Calculated properties

Crystal & Symmetry & Case & Method & Remark & Energy of substitution [eV] \\
\hline
Ag4Zn & C2/m, #12 & substitutional Au on the Ag site (Au_Ag) (next to 8 Ag and 4 Zn), 1/28 substitution & r²SCAN+SOC & doubtful: it includes the strain energy of another functional's geometry & -0.36 \\